Simulation summary

Bi3SbO2S4 (Cm, #8) by GW (G0W0@r2SCAN) => strong optical absorption onset E_onset at 10 μm⁻¹ 2.584 eV, power reflection coefficient at 589 nm 32.50 %, refractive index at 589 nm 3.652, k at 589 nm 0.003, refractive index at 193 nm 1.335, k at 193 nm 2.064
Nb6MoCr (I4/mmm, #139) by PBEsol => electronic density of states near the Fermi level (within about 0.2 eV) 1.067 states/eV per atom, Hill shear modulus 46.31 GPa, Hill-averaged Young's modulus 129.0 GPa, C11 260.7 GPa, C12 203.5 GPa, C13 142.6 GPa
CoCuAu4Sn8 (P-1, #2) by optB88-vdW (remark: doubtful: it includes the strain energy of another functional's geometry) => formation energy from the elements -0.14 eV/atom
BiSbSTe2 (Cm, #8), ultrathin sheet, 2 monolayers by PET-OMAD-S+D3(BJ) (machine-learned potential) => energy of cleavage 0.77 J/m2